## alpha-cristobalite SiO<sub>2</sub> (101) surface carrying 4.9 × 10¹⁴ single silanols/cm², band of the O-H stretch of weakly hydrogen-bonded OH bonded to Si (the lower in wavenumber of 2 such; 3 modes per cell) at the reacting site before the step O-H* + Hf(OMe)4 → O-Hf(OMe)3* + MeOH, cell area 1.6 nm²
rev-vdW-DF2 results
average length of the bonds undergoing the stretching vibration: 0.981 angstrom